Simulation summary

crystal, case, functional, remark, "solute binding energy at the most stable site relative to a substitutional site in bulk Ir, negative if bound [eV]"
titanium at the Σ5 (310)[001] symmetric tilt grain boundary in fcc iridium, Γ = 1/0.94 atoms/nm², r²SCAN, this method missed its lab check, -0.24